## Si(100)-(2×1) with two F atoms per dimer, one at each end, surface Si atom (bonded to F and 2 Si, and to C of the adsorbate; 1.3 Å below the adsorbate-free surface's top heavy atom) beside reacted hexafluoroacetylacetone (enol) (inserted into a surface Si-Si bond), coverage 0.85 per nm²
r2SCAN+rVV10 results
remark: other products may be lower
Si-F bond distance: 1.61 Å
Si–Si bond length: 2.36 Å
silicon–carbon bond distance to the adsorbate: 1.96 Å